Computed values

## In6PtSr2 (P-3m1, no. 164)
HSE06 results
DOS near EF (about ±0.2 eV): 0.451 states/eV per atom

## Al2Au, (311) film, approximately 13 Å thick, with In on the outermost Al sites
mBEEF results
DOS near EF (about ±0.2 eV): 0.442 states/eV per atom

## Cu5Mg (100) (C2/m, no. 12), film thickness 7.8 Å
WC results
DOS near EF (about ±0.2 eV): 0.309 states/eV per atom

## ZnPd4Ti4 (001) (I4/mmm, no. 139), film thickness 3.8 Å
vdW-DF-cx results
DOS near EF (about ±0.2 eV): 1.371 states/eV per atom

## ZrTiSi (P4/nmm)
r2SCAN+rVV10 results
DOS near EF (about ±0.2 eV): 0.823 states/eV per atom

## IrTiGe (001) (Pnma, no. 62), film thickness 7.3 Å
PBEsol results
DOS near EF (about ±0.2 eV): 0.837 states/eV per atom

## Ag4Al3 (C2/m)
HSE12s results
DOS near EF (about ±0.2 eV): 0.260 states/eV per atom

## Ga4Ir2Sc3 (100) (C2/m, no. 12), film thickness 8.5 Å
PBEsol results
DOS near EF (about ±0.2 eV): 0.681 states/eV per atom

## RhHfGe (10-10) (P-62m, no. 189), film thickness 22.7 Å
r2SCAN+SOC results
DOS near EF (about ±0.2 eV): 0.572 states/eV per atom

## Au4PdCa5 (P4/mmm, no. 123)
LDA results
remark: doubtful
DOS near EF (about ±0.2 eV): 0.602 states/eV per atom

## Al2Hf3 (100) (P4_2/mnm, no. 136), film thickness 15.0 Å
r2SCAN+SOC results
DOS near EF (about ±0.2 eV): 0.986 states/eV per atom

## Ag4SbSe4 (C2/m), (110) surface, 14.7 Å film
rMS-RPBEl results
DOS near EF (about ±0.2 eV): 0.329 states/eV per atom

## PdFeYSi2 (I-4m2, no. 119)
PBEsol results
DOS near EF (about ±0.2 eV): 0.571 states/eV per atom
Hill-averaged shear modulus GH: 90.13 GPa
modulus of elasticity (Hill average): 226.3 GPa
single-crystal elastic constant C11: 245.7 GPa
single-crystal elastic constant C12: 110.7 GPa
single-crystal elastic constant C13: 103.2 GPa

## PdPb2, (100) film, about 14 Å thick, with Sn for the outermost Pb
PBEsol results
remark: doubtful
DOS near EF (about ±0.2 eV): 0.590 states/eV per atom

## Ga2AgPt2 (P4/mbm, no. 127)
PBEsol results
DOS near EF (about ±0.2 eV): 0.214 states/eV per atom
Hill-averaged shear modulus GH: 56.48 GPa
modulus of elasticity (Hill average): 153.0 GPa
single-crystal elastic constant C11: 233.1 GPa
single-crystal elastic constant C12: 165.7 GPa
single-crystal elastic constant C13: 112.8 GPa

## Ga2Ni4La2Ca (010) (C2/m, no. 12), film thickness 4.1 Å
r²SCAN results
DOS near EF (about ±0.2 eV): 0.599 states/eV per atom